DFT results

InAlAsSb (space group Pm) by PET-OMat-S+D3(BJ) (machine-learned potential) -> G_VRH 25.65 GPa, VRH-averaged elastic modulus E 66.30 GPa, Poisson's ratio (Hill) 0.292, HV (empirical estimate) 3.873 GPa, longitudinal wave speed cL in a polycrystal 4.220 km s⁻¹, aggregate shear-wave velocity VS 2.286 km s⁻¹
ordered NiGe0.5Si0.5(010) slab (space group Pmc21), 11.2 Å thick film by DFT (PBE) (remark: doubtful: it includes the strain energy of another functional's geometry) -> surface energy 1.91 J/m^2
Mg2SnSiN4(100) slab (space group I-4), 11.8 Å thick film by PBE+D3 (remark: doubtful: it includes the strain energy of another functional's geometry) -> surface energy 3.07 J/m^2
Sc2CuS3Se (space group P-6m2), Se-site Br (Br_Se), 1 out of 4 by DFT (LDA) (remark: doubtful: it includes the strain energy of another functional's geometry) -> substitution energy 0.08 eV
CaMg2Sb2, (0001) slab, ~8 Å thick by DFT (PBEsol) -> ionization energy 4.04 eV
GaPO4 (space group I-4), neutral P interstitial, 30-atom cell by DFT (r2SCAN) -> net spin magnetic moment per cell 1 μB, largest single-site spin moment (m_max) 0.267 μB
Na3LiC2O6 (space group Cm) by DFT (PBEsol) -> electron effective mass 0.67 m₀
Ta2NbN3(10-10) slab (space group P-62c), 4.5 Å thick film by DFT (LDA) (remark: doubtful: it includes the strain energy of another functional's geometry) -> surface energy 3.76 J/m^2
Li2ReCl6 (space group R-3), two-dimensional (2D) nanosheet, 2-layer slab by DFT (LDA) -> largest single-site spin moment (m_max) 2.200 μB
ordered Rb0.5K0.5Cl(11-20) slab (space group R-3m), 6.8 Å thick film by DFT (PBEsol) -> electron affinity χ 1.46 eV
W3Ge2Si4 (space group C2/m) by DFT (LDA) (remark: doubtful) -> density of states within about 0.2 eV of the Fermi energy 0.123 states/eV per atom
Ga2AlP2As (space group P3m1), neutral As vacancy (V_As), 24-atom host supercell by PBE+D3(BJ) -> computed largest eigenvalue gap in the neighborhood of the Fermi level 0.247 eV, computed electronic gap between occupied and empty levels 0.000 eV